Simulation summary

Formula  Symmetry  System  Functional  Remark  Result
fragmentation of gaseous CH2CHO into HCO and CH2⁻ upon electron capture  -  parent molecule: vinoxy radical  ωB97M-V//ωB97X-D3(BJ)  not checked against measurements  E_th (thermochemical, 0 K) 3.63 eV
β-Si3N4  -  complex formed by a H interstitial defect and C incorporated on the Si sublattice, spin state with total moment 0 μB for defect charge -1 and 1 μB for defect charge -2  r²SCAN  it has rearranged away from the named sites; one charge is never the lowest (negative U); one vibration describes it poorly; such values missed their lab check  Huang–Rhys factor on the q = -1 potential energy surface, starting from the q = -2 structure 21; energy of the effective phonon mode at charge -1, 1D configuration coordinate for the -1/-2 transition 85 meV; energy of the effective phonon mode at charge -2, 1D configuration coordinate for the -1/-2 transition 46 meV; emission linewidth at 0 K for hole capture by the -2 charge state 0.52 eV
a-InGaO (In:Ga = 1:5)  -  O atom (bonded to 3 Ga; 3.22 Å from the defect) at an O vacancy holding one H (charge -1; as H on metal; the missing O was bonded to 1 In and 3 Ga; nearest metals Ga at 1.5 Å, Ga at 2.1 Å, Ga at 2.1 Å, In at 2.3 Å and In at 3.5 Å)  r²SCAN  such values missed their lab check; a learned potential made the glass; metals trap two of the electrons, and in HSE06 such forms are almost never as stable as charge +1  oxygen-17 quadrupolar coupling C_Q 5.50 MHz; quadrupole asymmetry parameter η 0.38
clean Mo(110)  -  N atom (bonded to 2 C and Ta, and to Mo of the surface; one of 3 alike) of intact adsorbed Ta(NMe2)5, adsorbed at a surface density of 0.89 × 10¹⁴ per cm²  r2SCAN ΔSCF on r2SCAN+rVV10 geometries  its lab check passed, but had no case like this; partly dissociated, with a bond stretched by over 18%; at best metastable, as a reacted form is lower  binding energy E_b of the nitrogen 1s level with respect to the Fermi energy after calibration to one experimental line 398.55 eV
elementary reaction Ta(NH)I2* + H* → Ta(NH)I* + HI* on ε-TaN(10-11) with N termination  -  -  rev-vdW-DF2  this method missed its lab check; no saddle, and the path may rise further  energy barrier of the proposed pathway from the isolated adsorbed reactants 2.73 eV
beta-SiC  -  Ni incorporated on the Si sublattice  DD-RSH-CAM  -  distance between Ni and its nearest neighbor C in the -2 charge state 2.03 Å; Δr(Ni) from the lattice site, q = -2 0.04 Å
reaction RuCp(CO)* → Ru(Cp)* + CO* on Ru(10-11)  -  -  optB88-vdW//rev-vdW-DF2  the same calculation in rev-vdW-DF2 missed its lab check  transition-state energy relative to the adsorbed reactant 0.35 eV
amorphous InGaZnO4 of low density (5.24 g/cm³)  -  O atom (bonded to 2 In, 1 Ga and 1 Zn; 2.70 Å from the defect) at an O vacancy holding two H (charge 0; as two H on metals; the missing O was bonded to 2 In and 1 Ga; nearest metals Ga at 1.8 Å, In at 2.3 Å, In at 2.4 Å, Ga at 3.2 Å and Ga at 3.4 Å)  r²SCAN  such values missed their lab check; a learned potential made the glass  oxygen-17 quadrupolar coupling C_Q 2.60 MHz; quadrupole asymmetry parameter η 0.12
aqueous-phase hydrolysis of the Ga-P linkage by water in the Ga(OH)2(H2O)-PH2 cluster representing GaP  -  1 further explicit water, in pure water, hydrolysis  r2SCAN-D4/SMD//B3LYP-D4  this method missed its lab check; the metal has fewer neighbors than in many solids, so may react far more easily than its film; the metal may hold too few waters; ωB97M-V's barriers on metals are below measured ones  activation free energy at 25 °C (largest rise from the reactants or any earlier minimum) 56.1 kJ mol⁻¹; log10 of the per-bond transition state theory rate in s⁻¹ at 25 °C in pure H2O 3.0
transition state of the gas-phase reaction HfCp2Cl2 + cyclo[NHSiH2NHSiH2] → Hf(cyclo[NSiH2NHSiH2])CpCl2 + CpH  -  singlet path; second reactant: a molecular model of a silazane ring of two Si; surface modeled: silicon nitride  ωB97X-D3(BJ)  -  Hf-C distance (breaking bond) 2.67 Å; Mayer bond order of the breaking Hf–C bond 0.63; H-N distance (breaking bond) 1.45 Å; Mayer bond order of the breaking H–N bond 0.25; d(Hf–N) of the forming bond 2.14 Å; Mayer bond order of the forming Hf-N bond 0.75
hcp Zn  P6_3/mmc, hexagonal  -  RPBE + Boltzmann transport  -  EMFP at 295 K, ∥ a (ρλ product / phonon-limited resistivity) 13.6 nm; phonon-limited electron mean free path at 295 K along the c axis, calculated as ρλ divided by the phonon-limited resistivity 8.72 nm; a-axis electron mean free path at 295 K (current-weighted average) 13.5 nm; current-weighted electron mean free path along the c axis at 295 K 10.6 nm
Ti(C6H6)2 on Si-terminated C54 TiSi2(111) with 17.6 preadsorbed Si atoms per nm²  -  surface cell area 1.82 nm²  r2SCAN+rVV10//rev-vdW-DF2  the same calculation in rev-vdW-DF2 missed its lab check on clean surfaces; the layer is metastable  binding energy to the surface (negative if bound) -1.58 eV; coverage-induced change in adsorption energy from the clean surface (positive if weaker) -0.42 eV
α-cristobalite SiO2(101) with 4.9 single silanols per nm²  -  C atom (in C4H9AlO; bonded to 3 H and Al) of the adsorbed product of the step O-AlMe(OiPr)* + H → O-AlMe(OCMe2)* + H2 (earlier: AlMe2(OiPr) monomer binds at O-H and loses Me as CH4), coverage 0.61 per nm²  PBEsol ΔSCF on r2SCAN+rVV10 geometries  not checked against measurements; the product may have lower forms  ΔE_B(C 1s) relative to gaseous Me2AlOiPr (reference C bound to 3 H and Al) -0.55 eV
H interstitial in amorphous In-Ga-Zn-O (In:Ga:Zn = 2:1:1)  -  realization no. 1 of the 171-atom cell  r2SCAN + transition-state theory  a learned potential made the glass; the activation energy is too high, to judge by measurements  log10 D (cm²/s) at 100 °C, q = +1 -15.2; log10 D (cm²/s) at 200 °C, q = +1 -12.2; log10 D (cm²/s) at 300 °C, q = +1 -10.3; log10 D (cm²/s) at 400 °C, q = +1 -9.0
LiCa2Si3  Pnnm  r2SCAN structure, axes c < a < b  GGA-PBEsol  -  G/A (ballistic) across (111) 0.268 ×10¹⁵ S/m²
diamond cubic Si  Fd-3m  interstitial Fe, charge +1, spin 3/2, about C3v symmetry, nucleus: Si with 4 Si at 2.35 to 2.36 Å, 4.53 Å from the atom with the most spin, mean of 3 alike  HSE  -  spin-up minus spin-down electron count in the atom's Voronoi cell 0.004 electrons; PAW-sphere s spin population of the atom 0.001 electrons; site-projected net spin of p character (PAW sphere) 0.002 electrons
Ru interstitial in a-HfSiO4  -  in charge state 0, mean value across supercells  HSE06 on r2SCAN geometries  not checked against measurements; a learned potential made the glass; an electronic state is unsure  migration barrier over 10 Å from the lowest-energy site 1.62 eV
SiCl2F2* → SiClF2* + Cl* on Co/Si-terminated CoSi(100)  -  -  rev-vdW-DF2  DFT didn't follow the whole path  length of the breaking Si-Cl bond in the transition state 2.13 Å; magnitude of the TS imaginary frequency with the slab atoms held fixed 109 cm^-1; q_Bader(ads) at the TS -0.19 e; E_ZPE(TS) − E_ZPE(IS) -0.02 eV
a-GaZnO (Ga:Zn = 1:5)  -  O vacancy holding one H (charge 0; as H on metal; the missing O was bonded to 4 Zn; nearest metals Zn at 1.9 Å, Zn at 1.9 Å, Zn at 1.9 Å, Zn at 2.7 Å and Zn at 2.9 Å)  HSE  not checked against measurements; a learned potential made the glass; it may ionize in a larger cell  energy with respect to the mean of the two adjacent charge states (positive means this state is never stable) 0.46 eV
elementary step Ti(CH3C(CH2)CH3)F3* → TiF3* + CH3C(CH2)CH3* over γ-TiAl(110) with Al termination  -  -  RPBE//rev-vdW-DF2  this method puts whole depositions too far uphill; may include the slab's own magnetism  reaction energy E_rxn, non-interacting separate adsorbates 0.11 eV
Ta  Im-3m  C migration by the interstitial mechanism, path: the lowest for long-range travel  GGA-PBEsol  this method missed its lab check  migration volume ΔV_m = ∂E_m/∂P 1.0 Å3; rate of change of the diffusion barrier with equibiaxial tensile strain in the (110) plane, lowest value over orientations -40 meV/%; rate of change of the diffusion barrier with equibiaxial tensile strain in the (110) plane, highest value over orientations 45 meV/%; minimum strain derivative of the migration barrier over orientations, uniaxial stress along [100] (tensile strain positive) -41 meV/%; highest change in migration barrier per unit tensile strain over all orientations, uniaxial stress along [100] 73 meV/%
La2CuGe6  Amm2, orthorhombic  r2SCAN cell and atomic positions, with c > a > b  PBEsol + Boltzmann transport with a constant mean free path  the same calculation in r2SCAN missed its lab check; so anisotropic that a polycrystal's value can lie far from the mean  apparent carrier concentration from the magnitude of the mean Hall coefficient at 295 K 0.665 ×10²² cm⁻³; Hall-effect mobility at 295 K per nm of carrier mean free path 3.71 cm²/Vs
one cesium atom on free-standing graphene with a double vacancy whose 4 edge atoms are replaced by nitrogen  -  at the saddle point for penetration through the sheet  r2SCAN+rVV10  -  perpendicular distance from the mid-plane of the sheet 0.00 Å; net atomic charge of Cs from Bader analysis 0.90 e; Hirshfeld-partitioned spin magnetization on Cs 0.09 Bohr magnetons; total magnetic moment 1 Bohr magnetons; nearest-neighbor Cs–N distance 2.43 Å; nearest-neighbor Cs–C distance 2.87 Å
SiGe (F-43m) at a substitutional Pb doping level of 7.3×10²⁰ cm⁻³ (Si-site dopant fraction x = 3.12%)  -  ordered alloy, neutral dopants in a periodic supercell, undoped r2SCAN lattice parameters, -43m site symmetry  r²SCAN  not checked against measurements  ⟨d_NN⟩ around Pb 2.614 Å; displacement of the Pb atom from its ideal lattice site 0.00 Å; avg. NN bond length of the replaced host atom (undoped) 2.402 Å